Simulation summary

With DFT-PBEsol, we obtain for a triangular Rh island of 10 atoms on the (111) surface of cubic rhodium in Fm-3m (one monolayer in height, in registry with no stacking fault, not reconstructed, 6×6 periodic cell, perimeter of type A steps (square microfacets)) a relaxation-induced stabilization energy of 0.52 eV, an average bond length in the island of 2.598 angstrom and a mean height relative to the bare terrace of 2.08 angstrom.